First-principles data

MS-B86bl run on La2AgCu3Al4 (#115), neutral copper antisite on the aluminum site (site 3 of 3), relative to the pure elements, supercell of 30 atoms (remark: doubtful: it includes the strain energy of another functional's geometry) finished: E_form = 1.00 eV
DFT (r2SCAN) run on Ag5Al3 (P-4m2), neutral Ag vacancy (site 3 of 4), 32-atom cell, Ag-rich finished: E_form = 0.68 eV
OFR2 run on CoPtNi3Al3 (#6), neutral aluminum vacancy (site 2 of 3), relative to the pure elements, supercell of 24 atoms (remark: doubtful: it includes the strain energy of another functional's geometry) finished: E_form = 3.09 eV
hybrid DFT (HSE06) run on Sr4GeSeI2 (P2/m), neutral Ge vacancy, 32-atom cell, from the pure elements (remark: doubtful: it includes the strain energy of another functional's geometry) finished: E_form = 2.86 eV
DFT (r2SCAN) run on La2Pd2Cu (#71), neutral copper vacancy, relative to the pure elements, supercell of 40 atoms finished: E_form = 0.94 eV
OFR2 run on SnGe5 (#186), neutral lithium interstitial, Ge-rich environment, 48 atoms per supercell (remark: doubtful: it includes the strain energy of another functional's geometry) finished: E_form = -0.16 eV
r2SCAN+SOC run on IrZnIn2 (#194), neutral neon interstitial, relative to the pure elements, supercell of 32 atoms (remark: doubtful: it includes the strain energy of another functional's geometry) finished: E_form = 2.44 eV
DFT (r2SCAN) run on ScAg2GaS4 (#82), neutral silver self-interstitial, relative to the pure elements, supercell of 32 atoms (remark: doubtful: it includes the strain energy of another functional's geometry) finished: E_form = 2.27 eV
DFT-LDA run on PtPdTe2Se2 (#7), neutral tellurium antisite on the selenium site (next to 1 Pd, 2 Pt and 1 Te), relative to the pure elements, supercell of 24 atoms (remark: doubtful: it includes the strain energy of another functional's geometry) finished: E_form = -0.08 eV
SOGGA run on Ir2Zn2B (#127), neutral iridium vacancy, relative to the pure elements, supercell of 40 atoms (remark: doubtful: it includes the strain energy of another functional's geometry) finished: E_form = 1.92 eV
hybrid DFT (HSE06) run on Rh2Pt3 (#139), neutral rhodium vacancy, Rh-rich environment, 45 atoms per supercell (remark: doubtful: it includes the strain energy of another functional's geometry) finished: E_form = 0.81 eV
hybrid DFT (HSE06) run on La6TaO12 (#148), neutral copper interstitial, relative to the pure elements, supercell of 38 atoms (remark: doubtful: it includes the strain energy of another functional's geometry) finished: E_form = -3.17 eV